We ran ωB97X-D3(BJ) on gaseous Mn(MeCp)(CO)⁻ (quartet, anion of: carbonyl(methylcyclopentadienyl)manganese) and found that its shortest Mn–C bond length (central atom to ligand) is 1.780 Å, its longest center-to-ligand Mn–C distance is 2.526 Å and its C-Mn-MeCp angle is 153 degrees.
When gaseous Mn(EtCp)2 (name: bis(ethylcyclopentadienyl)manganese) is calculated with ωB97X-D3(BJ) (remark: a ground state's spin is unsure), the shortest Mn–C bond length (central atom to ligand) is 2.080 Å, the longest center-to-ligand Mn–C distance is 2.163 Å and the EtCp-Mn-EtCp angle is 180 degrees.
We ran ωB97X-D3(BJ) on gaseous Mn(CO)3⁻ (triplet, anion of: tricarbonylmanganese) (remark: a ground state's spin is unsure) and found that its shortest Mn–C bond length (central atom to ligand) is 1.833 Å, its longest center-to-ligand Mn–C distance is 1.838 Å, its smallest C–Mn–C bond angle is 91 deg and its widest angle at manganese between two Mn–C bonds is 178 deg.